B2GP-PLYP-D3(BJ)//ωB97X-D3(BJ) predicts that the gas-phase dissociative ionization e⁻ + Y(MeCp)2 → Y(MeCp)⁺ + MeCp + 2 e⁻ (remark: not checked against measurements) has a 0 K thermochemical threshold energy of 9.60 eV.